PBE predicts that Ti2Pt2SiGe (space group P-4m2) (SL with (m, n) = (2, 2)) has a volume of 17.5 Å³/atom.